First-principles data

formula  symmetry  system  functional  remark  highest Γ-point phonon frequency [cm⁻¹]
CdI2-type MgI2  P-3m1  +1.6% biaxial strain in the (0001) plane  rVV10  without LO-TO splitting  238
ZnHgSe2  P-4m2  -  DFT (PBE)  without LO-TO splitting  188